Simulation summary

vdW-DF-C09 run on Cd2HgSe2S [Cm] finished: formation energy = -0.48 eV per atom
r²SCAN run on Zn2HfO4 [C2/m] finished: formation energy = -2.57 eV per atom
AM05 run on Ti4AuAg [P4/mmm] finished: formation energy = -0.21 eV per atom
MACE-MPA-0 (machine-learned potential) run on Mg2BiAsO6 [Cmcm] finished: formation energy = -2.06 eV per atom
AM05 run on RbTl2NbSe4 [I-42m] finished: formation energy = -0.71 eV per atom
SevenNet-0 (machine-learned potential) run on Ta2NbIr [Fm-3m] finished: formation energy = -0.35 eV per atom
SevenNet-l3i5 (machine-learned potential) run on Nb3Ni [Pm-3n] finished: formation energy = -0.05 eV per atom
RPA@r²SCAN run on Sr2TiSnO6 [I4/m] finished: formation energy = -2.96 eV per atom
HSE06+D3(BJ) run on HfTiSe2Te2 [Pm] finished: formation energy = -1.14 eV per atom
r²SCAN run on InGa2Al2Sb5 [I-4m2] finished: formation energy = -0.23 eV per atom
GGA-PBEsol run on CsYS2O8 [P-3m1] finished: formation energy = -2.20 eV per atom
RPA@r²SCAN run on W2IrPt [Pmm2] finished: formation energy = -0.29 eV per atom